DFT results

| crystal | symmetry | method | e-ph coupling parameter for 0.1 doped holes per atom using the r²SCAN functional | r2SCAN logarithmically averaged phonon energy ħω_log at a doping of 0.1 holes per atom [meV] | T_c (anisotropic, r2SCAN, 0.1 holes/atom) [K] | superconducting T_c at 0.1 holes/atom (r2SCAN) [K] |
|---|---|---|---|---|---|---|
| CuGa2AsTe2 | I-4m2 | DFT (r2SCAN) | 0.23 | 9.5 | 0.0 | 0.0 |